Crystal; Functional; d(Pt–I) of the new bond in the first product [Å]; Pt-I Mayer BO (bond formed, product 1); Partial atomic charge (Hirshfeld) on Pt in product 1 [e]; Newly formed H–C bond distance in product 2 [Å]; Mayer bond order of the second product's new hydrogen–carbon bond
gas-phase protolysis Pt(MeCp)(CH3)2I + HI → Pt(MeCp)(CH3)I2 + CH4; ωB97X-D3(BJ); 2.58; 0.82; 0.41; 1.10; 1.00